Computed values

With DD-PBE0 on HSE06 geometries, we obtain for a F dopant on an O site next to a Cl dopant on an O site in α-Al2O3 in R-3c (charge -1, spin 1/2, about C1 symmetry, nucleus: O with 4 Al at 1.83 to 2.14 Å, 3.34 Å from the atom with the most spin) (remark: this charge is never the stable one) a ¹⁷O A_iso of -38.9 MHz, a ¹⁷O anisotropic hfi parameter (A∥ − a)/2 of -3.99 MHz, a CQ(¹⁷O) of 2.99 MHz and a Voronoi atomic spin population ρ of 0.034 electrons. Calculations on Mg on Hf's site next to Sc on Hf's site in HfO2 in Pca21 (charge 0, spin 1/2, about C1 symmetry, nucleus: O with 3 Hf at 2.05 to 2.26 Å, 2.48 Å from the atom with the most spin) with PBEsol on HSE06 geometries (remark: a lower, rearranged state exists; the electron may be partly the host's own) yield a ¹⁷O A_iso of -15.9 MHz, a ¹⁷O anisotropic hfi parameter (A∥ − a)/2 of -28.8 MHz and a Voronoi atomic spin population ρ of 0.184 electrons.